DFT results

The (101) surface of Sc6MgIn [P4/mmm] (ending in half a plane of ScMg over 2 Sc) was studied in r2SCAN meta-GGA, where its surface energy equals 1.38 J/m².
The (210) surface of B1 SrS (SrS-terminated, with SrS beneath) was studied in r²SCAN+rVV10, where its surface energy equals 0.85 J/m².
Within r2SCAN meta-GGA, the (10-10) surface of Hf2Ti3N4 [P-3m1] (ending in Hf (out of HfTiN) over TiN (out of HfTiN) and TiN2) is found to have a surface energy of 2.64 J/m².
Within r²SCAN+rVV10, the (001) surface of NbSbF₁₀ [P1̄] (F-terminated, with F and F beneath) is found to have a surface energy of 0.12 J/m².
The (110) surface of Ba3P4 [Fdd2] (ending in P over Ba) was studied in r²SCAN+rVV10, where its surface energy equals 0.65 J/m².
Within r2SCAN meta-GGA, the (101) surface of Ba₃Fe₂O₅Te [P4/mmm] (terminated by a half layer of BaTe, with O beneath) is found to have a surface energy of 0.69 J/m².
The (001) surface of C₅H₁₀CuO₆ [P2₁] (O-terminated, with 2 H beneath) was studied in r²SCAN+rVV10, where its surface energy equals 0.17 J/m².
Within r²SCAN+rVV10, the (010) surface of Ag₂SnSe₃ [Imm2] (AgSe-terminated, with SnSe beneath) is found to have a surface energy of 0.33 J/m².
Within r2SCAN meta-GGA, the (110) surface of Zr₅Te₄ [I4/m] (Te-terminated, with Zr beneath) is found to have a surface energy of 0.49 J/m².
The (131) surface of Ca₆Te₅Se [C2/m] (Ca₆Te₅Se-terminated, with Ca₆Te₅Se beneath) was studied in r²SCAN+rVV10, where its surface energy equals 0.47 J/m².
Within r2SCAN meta-GGA, the (100) surface of chiolite (Na₅Al₃F₁₄) (terminated by a half layer of F, with 2 Na beneath) is found to have a surface energy of 0.69 J/m².
The (022̄1) surface of C₈H₂Mn₂O₆ [R3̄] (terminated by a half layer of O, with O, a half layer of O, C, H, Mn, HO, Mn, HC, O, C, C₂O₂, 2 C, MnC, C, O, CO, 2 C, 2 C, CO, O, C, MnC, 2 C, C₂O₂, C, O, HC, Mn, HO, Mn, H, C, 2 O, O, O, 2 O and C beneath) was studied in r²SCAN+rVV10, where its surface energy equals 0.29 J/m².
Within r2SCAN meta-GGA, the (010) surface of Sr2InAlS5 [Cmc21] (ending in InS over S) is found to have a surface energy of 0.55 J/m².
Within r²SCAN+U, the (101̄0) surface of PrCrTeO₆ [P3̄1c] (terminated by Cr (out of CrTe), with a half layer of O, a half layer of O, Te (out of CrTe) and Pr₂O₄ beneath) is found to have a surface energy of 1.37 J/m².
Within r2SCAN meta-GGA, the (101) surface of CuScOSe [P4/nmm] (ending in Sc over CuO) is found to have a surface energy of 0.81 J/m².
Within r²SCAN+rVV10, the (101̄) surface of BS₂ [P2₁/c] (terminated by S (out of BS), with 2 S, B (out of BS), S, B, B, S and BS beneath) is found to have a surface energy of 0.17 J/m².